Simulation summary

Compound, System, Theory, Remark, "Binding energy of 2 H relative to free atoms (positive = bound), in charge state 0 before and after [eV]", "Binding energy of 2 H relative to free atoms (positive = bound), in charge state -1 before and after [eV]", "Energy gained on binding 2 isolated hydrogen atoms, Fermi level at the CBM of Si [eV]"
complex of one nitrogen vacancy and 2 hydrogen atoms near the interface of Si₂N₂O on Si(001), "located in Si, interface 1 at a distance of 0.2 Å", HISS, one site in one model; not checked against measurements, 5.12, 4.83, 4.83